[RPBE//r2SCAN+rVV10] Mo(110) + 28.6 F/nm² (adsorbed on the bare surface), removal of one surface atom as MoF2(g), 0.84 nm² supercell (remark: not checked against measurements; a rebuilt layer, which a real surface needn't reach; an upper bound): removal energy (at the easiest site found, with any ligands taken from the surface) = 2.90 eV
[RPBE//r2SCAN+rVV10] reconstructed fluorinated (010) surface of β-Ga2O3, with F in terminal and bridging sites, following adsorption of 1.5 HF per nm², removal of one surface atom as H2O(g), 1.37 nm² supercell (remark: not checked against measurements; a rebuilt layer, which a real surface needn't reach; an upper bound): removal energy (at the easiest site found, with any ligands taken from the surface) = 0.96 eV